| Formula | System | Method | Remark | Result |
|---|---|---|---|---|
| carbon outdiffusion at the rhodium (110) surface | carbon at 1.6 atoms/nm², resurfacing from the most favorable site at most 2.15 Å deep to the most favorable surface site | rev-vdW-DF2 | - | ZPE-uncorrected overall barrier 0.29 eV; zero-point vibrational energy (ZPVE) correction to the barrier height -0.03 eV; frequency prefactor evaluated at 300 °C 8.9e+12 s⁻¹ |
| Ru(0001), with a quarter layer of O in hcp hollows (2×2) | etch step *Ru + *OH + HBr(g) → *Ru-Br + H2O(g) (HBr turning OH into H2O; once the site has reacted with 1 HBr), surface unit cell of 1.01 nm² | RPBE//r2SCAN+rVV10 | not checked against measurements; a barrierless path may exist; a better way to the gas may need less; a higher saddle may lie on the way; a lower path may exist; other bonds change too; the reference surface relaxed to a lower form; the saddle covers only a later part of the step; the saddle may be that of another motion | overall activation energy with desorption included, taken as the largest climb from any state to a later one 0.40 eV |
| amorphous SiO₂ with an OH coverage of 4.1 nm⁻² | etch step (*O)3Si(OH) + HF(g) + MeOH(g) → (*O)3SiF + CH3OH(g) + H2O(g) (HF replacing OH, with MeOH as the proton's relay), initial d(Si–O) = 1.59, 1.61, 1.64, 1.65 Å at one Si site, 1.45 nm² supercell | r2SCAN+rVV10 | this method missed its lab check on barriers; a better way to the gas may need less; one patch of a glass that a learned potential made; one site of one small amorphous model; the surface is metastable, as it has a lower form | overall activation energy with desorption included, taken as the largest climb from any state to a later one 1.44 eV |
| H diffusion into the Ir(111) surface | 15.5 at./nm² of adsorbed H (9 per simulation cell), weakest-bound atom migrating from the shallower (≤ 2.15 Å) to the deeper (2.15–4.3 Å) subsurface region, most stable site in each, others as surface spectators | RPBE on rescaled rev-vdW-DF2 geometries | not checked against measurements | ZPE-uncorrected overall barrier 0.53 eV |
| Cl-covered Mo(110) (0.9 Cl atoms per nm² on the terrace) | etch step *Mo + *Cl → MoCl(g) (the Mo is an adatom, and takes Cl from the terrace), surface unit cell of 1.12 nm² | RPBE//r2SCAN+rVV10 | not checked against measurements; a higher saddle may lie on the way; the open-shell product is less sure | overall activation energy with desorption included, taken as the largest climb from any state to a later one 4.73 eV |
| Cl/Si(100)-(2×1) with Cl-Si-Si-Cl dimers | etch step (*Si)2(*SiCl)Si• + CCl4(g) → (*Si)2(*SiCl)SiCl + CCl3(g) (the dangling bond taking Cl from CCl4), 1.18 nm² supercell | HSE06-D3(BJ)//r2SCAN+rVV10 | this method missed its lab check on barriers; no saddle was found; semilocal DFT tends to lower or remove radicals' barriers | effective barrier (largest energy rise from an earlier to a later state along the pathway, including desorption) 0.27 eV |
| chlorinated monoclinic HfO2(-111), with 2.3 terminal Cl and 6.9 bridging Cl per nm² | etch step *HfCl3 + *O + HF(g) + H2O(g) → *HfCl3-F + *O-H + H2O(g) (HF splitting its H-F bond over HfCl3 and O, with H2O as the proton's relay), 1.31 nm² cell | ωB97M-V//r2SCAN+rVV10 | not checked against measurements; a barrierless path may exist; a better way to the gas may need less; a higher saddle may lie on the way; a lower path may exist; includes the strain of a crowded layer; the products lie above the transition state; the saddle covers only a later part of the step | overall activation energy with desorption included, taken as the largest climb from any state to a later one 1.30 eV |